At the r2SCAN on r2SCAN+rVV10 geometries level, a surface Al atom (bonded to 6 O; 0.7 Å below the adsorbate-free surface's top heavy atom) beside reacted SiMe2Cl2 (split into C2H6ClSi (on O) and Cl (on Al)) on clean α-Al₂O₃(0001) (surface coverage 0.73 nm⁻²) (remark: other products may be lower) shows a ground-state QTAIM charge of Al of 2.49 e and a q_Bader(Al) with the core hole (hole charge included) of 2.92 e.
According to r2SCAN, an Al atom (bonded to 7 Ti at 2.72 to 2.90 Å, 1 Al at 2.74 Å and 1 Hf at 3.35 Å; bonded to the added Al; in the electrode's outer plane) at Al on Ti's site (in the electrode's outer plane) in a stack of monoclinic HfO₂(001) sandwiched between Ti₃AlC(001) electrodes (remark: one small model of the interface; the stack's own moments are left out) has a ground-state QTAIM charge of Al of -1.16 e.
According to r2SCAN, substitutional Al on the Rh site (Al_Rh) in Rh1 Si1 [#62] has a QTAIM atomic charge q(Al) of 2.09 e, a local magnetic moment on Al of 0 μ_B, an Ω_rel of 3.3 Å3, a minimum Al-Si distance of 2.50 Å and a minimum Al-Rh distance of 2.71 Å.
According to r2SCAN, Al migration by the vacancy mechanism in TiSi [Pnma] (on Si's site, paired with a vacancy of Si, axes b < c < a) has a QB(Al, TS) from Bader charge analysis of -0.02 e, a m_Al at the TS of 0.02 μ_B, a relaxation volume at the saddle point of 6.4 Å3, a minimum Al-Ti distance at the transition state of 2.37 Å and a minimum Al-Si distance at the transition state of 2.81 Å.